Simulation summary

[optB88-vdW//rev-vdW-DF2] dissociation of adsorbed CH3C into adsorbed CH2C and H on Ru(0001) (remark: the same calculation in rev-vdW-DF2 missed its lab check): activation energy from the adsorbed reactant = 0.56 eV